[GGA-PBEsol] rhombohedral ordered AlP0.5As0.5 (space group R3m): CBM effective mass = 0.31 m0
[WC] rhombohedral ordered ZnGa0.5Al1.5O4 (space group R-3m): CBM effective mass = 0.31 m0
[optB86b-vdW] orthorhombic InB7N8 (space group Cmm2), at p = 8 GPa: CBM effective mass = 0.74 m0
[mBJ] delafossite AgTaN2, (0001) in-plane biaxial strain of -1%: CBM effective mass = 0.45 m0
[rSCAN] NaCl-type RbI, at p = 1.5 GPa: CBM effective mass = 0.33 m0; vs measured: RbI (Fm-3m) at ambient pressure: electron mass 0.72 m_e (polaron mass, low temperature, cyclotron resonance)
[optB88-vdW] tetragonal lithium indium oxide (LiInO2) (space group P41212): CBM effective mass = 0.34 m0
[WC] orthorhombic beryllium cadmium mercury telluride (BeCd2HgTe4) (space group Pmm2): CBM effective mass = 0.07 m0
[GGA-PBEsol] monoclinic SiO2 (space group Cc), uniaxial ε_[100] = -4.5%, ε⊥ = 0: CBM effective mass = 0.55 m0; vs measured: SiO2 (amorphous): electron mass 0.5 m_e (film, tunnelling effective mass, thermally grown thin oxide, Fowler-Nordheim tunnelling)